r²SCAN predicts that a (0001) slab of rhombohedral V5Al2C3 (space group R-3m) has a surface energy σ of 2.42 J m-2.